Ca2La3Zn3 (Immm); r2SCAN; mean atomic volume: 30.0 Å^3/atom
α-TiNBr, vacancy on the nitrogen sublattice; HSE06 (remark: further charges may be stable); (2+/3+) thermodynamic transition level above the valence band edge: 1.14 eV; (2+/3+) thermodynamic transition level below the conduction band edge: 0.46 eV; (+/2+) thermodynamic transition level above the valence band edge: 1.23 eV; (+/2+) thermodynamic transition level below the conduction band edge: 0.37 eV; (0/+) thermodynamic transition level above the valence band edge: 1.59 eV; (0/+) thermodynamic transition level below the conduction band edge: 0.01 eV
Hf6IrSe2 (P-62m), 193Ir Mössbauer spectrum; r2SCAN; Mössbauer quadrupole splitting of iridium: 4.11 mm/s; iridium electric field gradient (V$_{zz}$): 26.7 ×10²¹ V/m²; asymmetry parameter η of the Ir EFG tensor: 0.00
Nb$_2$Co$_2$Al (P4/mbm); r2SCAN; relative energy of the lowest-lying non-altermagnetic spin structure (lowest altermagnet taken as zero): 5.4 meV per magnetic atom
Mg$_2$In$_8$Bi (P4/mmm); r2SCAN; E_above_hull: 76 meV/atom
Mg$_2$Ir$_5$B$_2$As (P4/mbm); r²SCAN with spin–orbit coupling (remark: The undoped crystal's own electrons and holes change the coefficient by 10 μV/K or more up to 10²¹ per cm³ at 300 K, up to 10²¹ at 600 K and up to 10²¹ at 900 K, and the second set's often at heavier doping and lower temperature too. Those values, of which some even have their sign reversed, hang on the overlap, and on giving electrons and holes the same relaxation time. r2SCAN can close a real gap); Seebeck coefficient at zero doping and T = 900 K: -5 μV K⁻¹
Mg3AgIn12 (P4/mmm); r2SCAN; modulus of elasticity in shear: 5.5 GPa; Young's modulus E: 16.0 GPa; A$_U$: 1.1
KCu2Cl4 (Fddd); HSE06; theoretical energy band gap: 0.19 eV
Sc$_2$O$_2$Se (P6$_3$/mmc); HSE06 with spin–orbit coupling; intrinsic conductivity normalised by the relaxation time τ at 900 K: 2.2e-05 ×10¹⁸ per Ω m s
CuPt-ordered GaAs$_{0.5}$P$_{0.5}$, arsenic self-interstitial; r²SCAN with HSE06 band edges; (0/+) thermodynamic transition level above the valence band edge: 0.48 eV; (0/+) thermodynamic transition level below the conduction band edge: 1.37 eV
CdS$_2$O$_7$ (P2$_1$/c), at 300 kelvin; r2SCAN; κ$_{ph}$: 1.1 W m-1 K-1; lattice thermal conductivity κ$_l$ in the absence of isotopic disorder: 1.1 W m-1 K-1; lattice thermal conductivity at a grain size of 100 nm: 0.94 W m-1 K-1; lattice component of thermal diffusivity: 0.56 mm²/s; heat-capacity-weighted anharmonic linewidth (% of frequency): 3.9
Ta$_4$AuAlC$_2$ (P$\bar{6}$m2); r2SCAN; gold electric field gradient (V$_{zz}$): -39.1 ×10²¹ V/m²; asymmetry parameter η of the Au EFG tensor: 0.00; unsigned quadrupole coupling constant (QCC) of Au: 517 MHz; highest ν$_{NQR}$(Au): 259 MHz